crystal, symmetry, case, functional, remark, result
GeSb2Te4, #160, "Te_Sb, 3a (0, 0, 0.24)", HSE06, further charges may be stable, charge-state transition level (+/-) referenced to the VBM 0.06 eV; charge-state transition level (+/-) under the CBM 0.34 eV
low-pressure Mg3BN3, -, N_B, r²SCAN with HSE06 band edges, -, charge-state transition level (2+/+) referenced to the VBM 0.53 eV; charge-state transition level (0/-) under the CBM 0.13 eV
amorphous AlN, -, "Cu_Al, mean across sites", HSE06, this method failed its lab check in oxides; a learned potential made the glass, charge-state transition level (-/2-) referenced to the VBM 2.40 eV; charge-state transition level (-/2-) under the CBM 1.12 eV
WN2, #227, Ta_W, HSE06, -, charge-state transition level (0/-) referenced to the VBM 0.19 eV; charge-state transition level (0/-) under the CBM 1.19 eV
Cu3POSe3, #8, F_O, DD-RSH-CAM, -, charge-state transition level (+/-) referenced to the VBM 0.66 eV; charge-state transition level (+/-) under the CBM 1.06 eV
1T-PtS2, -, Cl_S, HSE06, further charges may be stable, charge-state transition level (+/0) referenced to the VBM 0.65 eV; charge-state transition level (+/0) under the CBM 0.57 eV
alpha-SnS, Pnma, interstitial Sn, HSE06, -, charge-state transition level (0/2-) referenced to the VBM 1.11 eV; charge-state transition level (0/2-) under the CBM 0.07 eV
Be4Te3Se, #115, Te_i, HSE06, -, charge-state transition level (0/2-) referenced to the VBM 2.12 eV; charge-state transition level (0/2-) under the CBM 0.50 eV
Tl3Cu3Ta2S8, C2, Ta vacancy, HSE06, -, charge-state transition level (+/-) referenced to the VBM 0.96 eV; charge-state transition level (+/-) under the CBM 1.66 eV
BiAlNi2Ti2, #122, C_Bi, HSE06, -, charge-state transition level (+/0) referenced to the VBM 0.14 eV; charge-state transition level (+/0) under the CBM 0.52 eV; charge-state transition level (0/-) referenced to the VBM 0.20 eV; charge-state transition level (0/-) under the CBM 0.46 eV
LiSi2N3, #36, Pr_Li, HSE06, further charges may be stable; 4f levels left out, charge-state transition level (2-/4-) referenced to the VBM 6.39 eV; charge-state transition level (2-/4-) under the CBM 0.12 eV
tetragonal KBH4, -, V_K, r²SCAN with HSE06 band edges, -, charge-state transition level (3+/+) referenced to the VBM 1.57 eV; charge-state transition level (3+/+) under the CBM 5.83 eV
beta-V2Mg2O7, -, "Li_Mg, Wyckoff site 2i, x = 0.01, y = 0.29, z = 0.08", r²SCAN with HSE06 band edges, further charges may be stable, charge-state transition level (3+/2+) referenced to the VBM 0.19 eV; charge-state transition level (2+/-) referenced to the VBM 1.20 eV; charge-state transition level (2+/-) under the CBM 3.12 eV
LaNbO4, I41/a, interstitial Nb, r²SCAN with HSE06 band edges, further charges may be stable, charge-state transition level (5+/3+) referenced to the VBM 2.65 eV; charge-state transition level (5+/3+) under the CBM 3.13 eV; charge-state transition level (3+/2+) referenced to the VBM 3.40 eV; charge-state transition level (3+/2+) under the CBM 2.38 eV; charge-state transition level (2+/+) referenced to the VBM 3.62 eV; charge-state transition level (2+/+) under the CBM 2.15 eV
4H-Ge, -, "N_Ge, Wyckoff position 4f (1/3, 2/3, 0.16)", HSE06, further charges may be stable, charge-state transition level (+/-) referenced to the VBM 0.23 eV; charge-state transition level (+/-) under the CBM 0.34 eV
BaNO3Cl, #62, La_Ba, r²SCAN with HSE06 band edges, -, charge-state transition level (+/0) referenced to the VBM 3.88 eV; charge-state transition level (+/0) under the CBM 1.02 eV
K2NiF4-type Ca2SiO4, -, Fe_Ca, r²SCAN with HSE06 band edges, -, charge-state transition level (2+/+) referenced to the VBM 0.70 eV
Ca4SiN4, P21/c, Si vacancy, r²SCAN with HSE06 band edges, -, charge-state transition level (+/0) referenced to the VBM 1.46 eV; charge-state transition level (+/0) under the CBM 1.00 eV; charge-state transition level (0/-) referenced to the VBM 1.60 eV; charge-state transition level (0/-) under the CBM 0.86 eV
YOF, #14, F_i, r²SCAN with HSE06 band edges, further charges may be stable, charge-state transition level (0/-) referenced to the VBM 1.34 eV; charge-state transition level (0/-) under the CBM 5.31 eV
Ag2VO6As, #2, "v_O, Wyckoff site 2i, x = 0.4, y = 0.62, z = 0.31", HSE06, further charges may be stable, charge-state transition level (2+/+) referenced to the VBM 0.64 eV; charge-state transition level (2+/+) under the CBM 2.26 eV; charge-state transition level (+/0) referenced to the VBM 1.56 eV; charge-state transition level (+/0) under the CBM 1.35 eV
GaInS3, #36, V_Ga, r²SCAN+rVV10 with HSE06 band edges, further charges may be stable, charge-state transition level (2-/3-) referenced to the VBM 1.88 eV; charge-state transition level (2-/3-) under the CBM 0.89 eV
chalcopyrite CdSiAs2, #122, As_i, HSE06, -, charge-state transition level (+/0) referenced to the VBM 0.96 eV; charge-state transition level (+/0) under the CBM 0.47 eV; charge-state transition level (0/-) referenced to the VBM 1.06 eV; charge-state transition level (0/-) under the CBM 0.37 eV
Cu2HgSiSe4, Pmn21, Cr on Cu's site, HSE06, -, charge-state transition level (+/0) referenced to the VBM 0.73 eV; charge-state transition level (+/0) under the CBM 0.32 eV
Al2CuAgTe4, #82, Mn_Cu, r²SCAN+rVV10 with HSE06 band edges, -, charge-state transition level (+/0) referenced to the VBM 1.76 eV; charge-state transition level (+/0) under the CBM 0.36 eV